Computed values

crystal, symmetry, case, functional, result
CaCuSn, Imm2, "neutral V_Ca defect, site 2a at 0 0 0, Ca-rich", r2SCAN, formation energy without structural relaxation 2.84 eV; net moment change 0.0 Bohr magnetons
ordered Ba0.5Sr0.5Zn2, Immm, "neutral V_Ba defect, Ba-rich", r2SCAN, formation energy without structural relaxation 2.60 eV
titanium trialuminide, I4/mmm, "neutral V_Ti defect, site 4e at 0 0 0.06, Ti-rich", r2SCAN, formation energy without structural relaxation 2.50 eV; net moment change 0.0 Bohr magnetons
Fe4Ge, I4/m, "neutral V_Fe defect, Fe-rich", r2SCAN, formation energy without structural relaxation 1.48 eV; net moment change -1.9 Bohr magnetons